Compound  System  Theory  Remark  Defect formation energy, q = -2 [eV]
interstitial O in amorphous In-Ga-Zn oxide (In:Ga:Zn = 2:1:2)  at a site where it rests at charge 0 as a peroxide ion, with O bonded to Zn at 1.99 Å, Zn at 2.05 Å, and O bonded to Ga at 2.10 Å, In at 2.24 Å, Zn at 2.25 Å, Fermi level at the conduction band minimum, against ½O2  r2SCAN  a learned potential made the glass; not checked against measurements, and a related check on crystals missed; one site in one model  -0.67